Simulation summary

With r2SCAN on r2SCAN+rVV10 geometries, we obtain for one HF molecule in p-OSG (SiCOH) with 2 CH3 per 3 Si (cell composition Si₂₇C₁₈O₄₅H₅₄) (energetically preferred site in one glass model, centered 2.24 Å from the nearest atom of the unperturbed network, closest approach H–O at 1.64 Å) (remark: not checked against measurements; the glass is a bond-switching model) a dissolution energy (referenced to the free gas, negative if favorable) of -0.43 eV.
Calculations on the reaction [S]* + Mo(NMe2)4 → NMe2* + [S]Mo(NMe2)3* (Mo(NMe2)4 = tetrakis(dimethylamido)molybdenum) at a full inhibitor layer of butanethiol (bound by BuSH → C4H9* + S* + ½ H2; 2.7 per nm²) on W(110) (clean surface) (slab cell with a surface area of 1.48 nm²) with r2SCAN+rVV10 (remark: not checked against measurements; the top may be a constrained point on the way into the layer) yield an apparent barrier (transition state vs. separated reactants) of -0.03 eV.
With transition-state theory on optB88-vdW//r2SCAN+rVV10, we obtain for methylsilane adsorbed on Cl-passivated Si(100)-2×1 with each dimer atom bonded to one Cl (at a gas pressure of 10 Pa, in a 1.18 nm² simulation cell) (remark: not checked against measurements) a log10 of the equilibrium fractional coverage of the molecular (non-dissociated) precursor state at 250 °C, ignoring its reactions of -8.4.
With LAK ΔSCF on r2SCAN geometries, we obtain for a Ga atom (with a share of the trapped electrons; neighbours O at 1.90, 1.91, 1.92 and 2.32 Å; nearest metal Ga at 2.71 Å; 1.67 Å from the defect) at an O vacancy (charge 0; the missing O was bonded to 1 In, 2 Ga and 1 Zn; nearest metals Ga at 1.5 Å, Ga at 1.7 Å, Zn at 2.2 Å, In at 2.4 Å and Ga at 3.5 Å) in amorphous InGaZnO4 (remark: not checked against measurements; a learned potential made the glass) a Ga 2p binding energy relative to the average for gallium in the defect-free film of -0.06 eV.
Calculations on interfacial W in the Cu(111)/bcc-Ta(110) coincidence-lattice supercell (substituting on the most open Cu site, one solute atom per 0.78 nm², matched at 14:10 surface cells, rotated by 10.2°, Ta strained by 3.1% and -2.7%) with DFT-r2SCAN (remark: not checked against measurements; an idealized interface, with no sites tried inside the Ta) yield an E_seg vs. substitutional solute in bulk Cu (E_seg < 0: segregation favored) of -1.18 eV.
Calculations on the reaction Ru(chd)(CO)3 → Ru(chd)(CO)2* + CO (Ru(chd)(CO)3 = tricarbonyl(1,3-cyclohexadiene)ruthenium) on amorphous TiO₂ film surface with an areal OH density of 4.1/nm² (slab cell with a surface area of 1.46 nm²) with rev-vdW-DF2//r2SCAN+rVV10 (remark: not checked against measurements; one patch of a glass that a learned potential made) yield a ΔE_r for forming the adsorbed products from the non-interacting reactants of 0.52 eV, a reaction energy from the separated reactants to the separated products of 0.73 eV and an energy cost of desorbing the volatile by-product of 0.20 eV.
With harmonic transition-state theory on rev-vdW-DF2, we obtain for the reaction cyclo[CH2CHCHCHCHCHCHCH]* → cyclo[CCHCH2CHCHCHCHCH]* + H* on Cu(111) (remark: this method missed its lab check on barriers) a log10 of the rate constant of the forward reaction in s⁻¹ at 200 °C of -0.7, a log10 of the rate constant of the forward reaction in s⁻¹ at 300 °C of 1.8, a log10 of the rate constant of the forward reaction in s⁻¹ at 400 °C of 3.6 and a log10 of the site-normalized backward rate constant in s⁻¹ at unit coverages, 300 °C of 7.8.
Calculations on the reaction [C2H5O]* + Ru(EtCp)2 → EtCp* + [C2H5O]Ru(EtCp) (Ru(EtCp)2 = bis(ethylcyclopentadienyl)ruthenium) at a full inhibitor layer of ethanol (bound by EtOH + OH* → C2H5O* + H2O; 5.4 per nm²), less one molecule per cell, on amorphous Al₂O₃ film surface with an areal OH density of 7.2/nm² (at a gas pressure of 10 Pa, in a 1.11 nm² simulation cell) with transition-state theory on optB88-vdW//r2SCAN+rVV10 (remark: not checked against measurements; a higher saddle may lie on the way; from a constrained structure, not a true saddle; one patch of a glass that a learned potential made; the products lie above the transition state; the slab has a lower form; with estimated vibrations) yield a log10[k(250 °C)/s⁻¹] for the adsorbed precursor state reacting of -27.5.
Calculations on the reaction N-H* + Ru(tmm)(CO)3 → N-Ru(CO)3(tmm·H)* (Ru(tmm)(CO)3 = tricarbonyl(trimethylenemethane)ruthenium) at a full inhibitor layer of dichlorodimethylsilane (bound by SiMe2Cl2 + H* → SiC2H6Cl* + HCl; 2.6 per nm²), less one molecule per cell, on NH₂/NH-terminated amorphous Si₃N₄ (4.3 NH₂/nm², 4.3 NH/nm²) (at a gas pressure of 10 Pa, in a 1.16 nm² simulation cell) with transition-state theory on r2SCAN+rVV10 (remark: not checked against measurements; from a constrained structure, not a true saddle; its edge-sharing tetrahedra may be unusually reactive; one patch of a glass that a learned potential made; the slab has a lower form; the true top may be higher; with estimated vibrations) yield an Arrhenius activation energy E_a with the adsorbed state as initial state, T = 250 °C of 1.16 eV, a log10 of the forward prefactor in s⁻¹ at 250 °C, with the adsorbed state as the initial state of 13.2, a log10[k(250 °C)/s⁻¹] for the adsorbed precursor state reacting of 2.0, a log10 of the reverse rate constant in s⁻¹ at 250 °C of 7.1 and a log₁₀ of the forward reaction rate per surface site (s⁻¹) at 250 °C, back reaction ignored of -6.8.
With r2SCAN-D4//PBE0-D3(BJ), we obtain for the gas-phase reaction SeH2 → SeH + H an enthalpy of bond dissociation at 298 K of 323.8 kJ/mol.
With transition-state theory on r2SCAN+rVV10, we obtain for the reaction Si-C + HCl → Si-Cl + H-C of one molecule with one Si-C bond in a-SiCN:H with 39 at.% H (modeled as Si₃₆N₂₂C₂₈H₅₄) (at a single typical bond 1.85 Å long, where the attacked Si has 1 Si–H, 1 Si–N and 2 Si–C bonds and the leaving C has 1 C–H and 3 C–Si bonds, the reacting one at 106°, 110° and 116° to the others) (remark: not checked against measurements; the glass is a bond-switching model; the highest of 2 saddles; rough, as the saddle's unstable mode wasn't resolved; no tunnelling or back reaction) a log10(A/s⁻¹) at 25 °C (ZPE term included in A) of 12.0, a base-10 logarithm of the unimolecular rate constant in s⁻¹ for reaction of the pre-reactive complex at 400 °C of -5.0, a base-10 logarithm of the per-bond reaction rate in s⁻¹ under equilibrium with the gas phase (p = 1 bar, T = 400 °C) of -10.6, a log10(A/s⁻¹) at 400 °C (ZPE term included in A) of 12.0, a base-10 logarithm of the unimolecular rate constant in s⁻¹ for reaction of the pre-reactive complex at 900 °C of 2.2 and a base-10 logarithm of the per-bond reaction rate in s⁻¹ under equilibrium with the gas phase (p = 1 bar, T = 900 °C) of -3.7.
With DFT-PBEsol, we obtain for wurtzite GaN alloyed with Li and Zr at 2.08% and 4.17% of the cation sites, respectively (σ = 0, monodomain, single SQS configuration, Ga₄₅Zr₂LiN₄₈) (remark: not checked against measurements) an e33 of 0.92 C m⁻², an e31 of -0.45 C m⁻², an e15 of -0.29 C m⁻² and a piezoelectric modulus e31,f of a laterally clamped film of -0.72 C m⁻².